Computed values

At the LDA level, NaTaO3 (perovskite) ((001) film at +3% biaxial strain, space group Cc, pseudocubic axes a ≤ b, single domain at 0 K and fixed strain) (remark: the same calculation in r2SCAN+rVV10 missed its lab check; the cell is polar, so this may be a frozen ferroelectric's response; r2SCAN+rVV10 missed a lab check of how strain shifts anatase's soft mode; the soft mode is very sensitive to the pseudopotentials) shows an induced polarization along the film normal at E = 1 MV/cm (softer bias polarity) of 5.46 μC/cm² and an energy-storage density W at 1 MV/cm normal to the film in the softer sense of 2.69 J/cm³. According to rev-vdW-DF2, the band of the antisymmetric Ga-F stretch of F bonded to two Ga (mixed with the skeletal bend at Ga bonded to two F and three O; 4 modes per cell) on fluorinated β-Ga2O3(010), with 2.9 terminal F and 8.7 bridging F per nm² (1.4 nm² cell) (remark: such values missed their lab check in r2SCAN+rVV10) has an intensity-weighted harmonic frequency ΣI_iω_i/ΣI_i of 519 cm⁻¹. At the HSE06 on r2SCAN geometries level, an O atom (neighbours Ga at 1.86 Å (which has 5 O), Zn at 1.92 Å (4 O), Zn at 1.95 Å (3 O); 5.43 Å from the defect) at an O vacancy holding one H (charge 0; as H on metal; the missing O was bonded to 2 Ga and 2 Zn; nearest metals Zn at 1.9 Å, Zn at 2.0 Å, Ga at 2.4 Å, Ga at 2.4 Å and Zn at 3.1 Å) in amorphous GaZnO_x (Ga/Zn = 1/1) (remark: not checked against measurements; a learned potential made the glass; this form is never the stable one in HSE06) shows an isotropic hyperfine interaction constant of the ¹⁷O nucleus of -46.7 MHz, a smallest-magnitude principal value of the ¹⁷O hyperfine tensor of -37.0 MHz, a principal value of A(¹⁷O) with the second-largest magnitude of -37.3 MHz and a largest-magnitude ¹⁷O A-tensor principal component of -65.9 MHz. According to HSE06 ΔSCF, a Si atom (bonded to 4 O at 1.57 to 1.82 Å; 2.8 Å from the defect's centre; 4.0 Å into the amorphous SiO2 from the interface at the Ga face (0001) of GaN) at an O vacancy (charge +2; 3.6 Å into the amorphous SiO2 from the interface at the Ga face (0001) of GaN) in a stack of SiO2 on polar GaN surfaces (remark: atoms' shifts narrowly missed their lab check; one small model of the interface; atoms move off their sites; the frozen core made Si's shifts 12% too large in test molecules) has an E_B(Si 2p, with defect) − E_B(Si 2p, same atom without defect) of 2.00 eV. According to transition-state theory on PBE0-D3(BJ), the gas-phase reaction TaF4(NHtBu) → TaF4(NH2) + Me2C=CH2 (remark: not checked against measurements) has a log10[k∞(200 °C)/s⁻¹] of -10.8, a log10[k∞(300 °C)/s⁻¹] of -6.3 and a log10[k∞(400 °C)/s⁻¹] of -3.2. At the LDA level, Y-substituted polar orthorhombic ZrO2 with Y on 6.25% of cation sites and 1.56% of the O sites vacant to compensate it ((001) film, -3% epitaxial strain, one Zr30Y2O63 SQS supercell) (remark: not checked against measurements) shows a theoretical VBM–CBM gap (counting any defect levels) of 3.31 eV. According to r2SCAN, interstitial Ni in BN [F-43m] (remark: a lower state may be missing) has a number of unpaired electrons (q = +2) of 2, a number of unpaired electrons (q = +1) of 1, a number of unpaired electrons (q = 0) of 0.0, a number of unpaired electrons (q = -2) of 0.0, a m_loc(Ni), q = +2, PAW-sphere projection of 1.23 μB and a m_loc(Ni), q = +1, PAW-sphere projection of 0.39 μB. According to r2SCAN, a Ga atom (neighbours O at 1.91, 1.94, 1.94, 1.94 and 2.03 Å; nearest metal Ga at 2.87 Å; 2.43 Å from the defect) at an O vacancy (charge +1; the missing O was bonded to 2 Ga; nearest metals Ga at 1.9 Å, Ga at 2.4 Å, Zn at 2.7 Å, Ga at 2.9 Å and Zn at 3.0 Å) in amorphous 1:4:1 indium-gallium-zinc oxide (remark: a learned potential made the glass; this form is never the stable one in HSE06) has a s-projected atomic spin population (PAW sphere) of 0.004 electrons, an α minus β p-electron population in the atom's PAW sphere of 0.005 electrons and a d-projected spin population within the atomic PAW sphere of 0.003 electrons.